{"compound": "In6LaY2", "space_group": "P6/mmm", "method": "DFT (LDA)", "remark": "doubtful: it includes the strain energy of another functional's geometry", "enthalpy of formation [eV atom⁻¹]": -0.52}